{"compound": "H at the [1-10]-tilt Σ11 (113) symmetric grain boundary in fcc Al", "system": "1.08 solute atoms/nm²", "method": "DFT (PBEsol)", "remark": "the same calculation in r2SCAN missed its lab check", "min. E_seg, E(most stable segregation site) − E(most stable site in bulk Al) [eV]": -0.14}